DFT results

| Crystal | Space group | Case | Theory | Remark | Result |
|---|---|---|---|---|---|
| Ca2 Cr5 O10 | No. 12 | - | r²SCAN+U | the magnetic order is undecided | magnetization M 0.47 μB/atom |
| In2 Pd3 Rh1 Sm2 | No. 224 | - | GGA-PBE | 4f moments left out | magnetization M 0.00 μB/atom |
| Gd1 Hg2 | No. 191 | - | r²SCAN | - | ΔEf -0.49 eV atom⁻¹ |
| rock-salt LaTe | No. 225 | - | vdW-DF3-opt2 | - | magnetization M 0.00 μB/atom |
| O6 P2 Zn1 | No. 4 | - | r²SCAN | - | magnetization M 0.00 μB/atom |
| F8 Mn1 Sb1 | No. 4 | - | r²SCAN+U+rVV10 | the magnetic order is undecided | magnetization M 0.40 μB/atom |
| Bi1 Lu3 O6 | No. 148 | - | r²SCAN | - | magnetization M 0.00 μB/atom |
| ordered SmMg1.5Cd0.5 | No. 166 | - | r²SCAN+U | - | energy of the trivalent state relative to the divalent state -0.10 eV per ion; volume contraction on going from the divalent to the trivalent state 9.0 % |
| As1 Cl5 Mn4 | No. 65 | - | r²SCAN+U | - | magnetization M 0.00 μB/atom |
| B5 Re1 Ru2 | No. 187 | - | r²SCAN | - | ΔEf -0.40 eV atom⁻¹ |
| Cl6 Cs2 Po1 | No. 186 | - | r²SCAN+rVV10 | - | magnetization M 0.00 μB/atom |
| beta-MgAgSb | P4/nmm | - | r²SCAN+rVV10 | - | density ρ 6.43 g/cc; decomposition energy ΔEd (compound minus competing phases) 38 meV/atom; cohesive energy 2.83 eV atom⁻¹; DOS at the Fermi level 0.10 per eV per atom |
| Ba2 F6 Mg1 | No. 139 | - | HSE | - | magnetization M 0.00 μB/atom |
| Pd3 Zn4 | No. 139 | - | derived from the RPA on formation and cohesion (on PBEsol's orbitals) | - | RPA formation energy of the compound per Zn atom -0.95 eV |
| Rb2 Se3 Ti1 | No. 63 | - | an optimally tuned hybrid with spin-orbit coupling | - | calculated band gap 2.32 eV |
| MnTiO4 | P2/c | - | r²SCAN+U | - | ΔEf -2.54 eV atom⁻¹ |
| Au1 Ca1 Sn1 | No. 44 | - | GGA-PBE | - | magnetization M 0.00 μB/atom |
| ordered Cs0.5Li0.5MnAs | No. 99 | - | HSE | - | calculated lowest direct bandgap 1.38 eV; density ρ 4.15 g/cc |
| Sb1 Se1 Th1 | No. 129 | - | r²SCAN | - | mean atomic volume 26.9 Å3/atom |
| Co2F5 | C2/c | - | r²SCAN+U | - | maximum on-site magnetic moment 3.10 μ_B; magnetisation μ0M 0.00 T; E(lowest non-FM order) − E(FM) -67 meV per magnetic atom |
| CrMn | P4/nmm | - | r²SCAN | - | modulus of rigidity 75 GPa; Young's modulus 175 GPa |
| I6 Na2 Se1 | No. 148 | - | r²SCAN+rVV10 | - | magnetization M 0.00 μB/atom |
| m-LiMnO2 | - | - | GGA-PBE | - | magnetization M 0.00 μB/atom |
| Lu4 O5 S1 | No. 164 | - | r²SCAN | - | ΔEf -3.61 eV atom⁻¹ |
| MnRu2O6 | P42/mnm | - | r²SCAN+U | - | density ρ 6.32 g/cc; decomposition energy ΔEd (compound minus competing phases) 9 meV/atom; DOS at the Fermi level 0.56 per eV per atom |
| Ga2 Ir1 Lu1 | No. 63 | - | r²SCAN | - | bulk modulus 120 GPa |
| As1 K1 S1 Se1 | No. 8 | temperature: 300, doping: 20 | r²SCAN with spin-orbit coupling | - | electron m*_cond at n = 10²⁰ cm⁻³ and 300 K 0.35 m_e; power factor S²σ at optimal electron doping at 300 K for a relaxation time of 10 fs 4.3 μW/(cm K²); maximum n-type power factor along the best axis at 300 K (τ = 10 fs) 7.5 μW/(cm K²); conductivity effective mass at a hole concentration of 10²⁰ cm⁻³ and 300 K 0.55 m_e; peak thermoelectric power factor (PF) for holes at 300 K with a constant relaxation time of 10 fs 5.9 μW/(cm K²); maximum p-type power factor along the best axis at 300 K (τ = 10 fs) 11.1 μW/(cm K²) |
| Li3LuO3 | R-3c | - | r²SCAN | - | ΔEf -2.56 eV atom⁻¹ |
| Ba1 O3 Re1 | No. 221 | - | r²SCAN linear response, Monte Carlo | - | Néel point calculated by the linear-response method 1125 K |
| Li5 Mn3 P4 | No. 111 | - | r²SCAN | the magnetic order is undecided | maximum on-site magnetic moment 3.76 μ_B; magnetisation μ0M 0.24 T; abs(P(EF)) 100 %; E(lowest non-FM order) − E(FM) -261 meV per magnetic atom |
| Cu2 In1 Te4 Tl1 | No. 82 | - | r²SCAN | - | ΔEf -0.27 eV atom⁻¹ |
| VAsO4 | I41md | - | r²SCAN+U | - | mean atomic volume 9.8 Å3/atom |